Computed values

Crystal & Symmetry & Method & Result \\
\hline
Y2Co3Ni & R-3m & r²SCAN & mean atoms-in-molecules (AIM) basin volume for Y 14.6 Å³; mean atoms-in-molecules (AIM) basin volume for Co 15.8 Å³; mean atoms-in-molecules (AIM) basin volume for Ni 16.5 Å³ \\
Sc3CoCu2 & Cmmm & r²SCAN & mean atoms-in-molecules (AIM) basin volume for Sc 11.3 Å³; mean atoms-in-molecules (AIM) basin volume for Co 21.6 Å³; mean atoms-in-molecules (AIM) basin volume for Cu 21.8 Å³ \\